Compound, Space group, Theory, Remark, Formation energy [eV/atom]
MgZr₃C, "Pm3̄m, cubic", HSE06 hybrid DFT, doubtful: it includes the strain energy of another functional's geometry, -0.4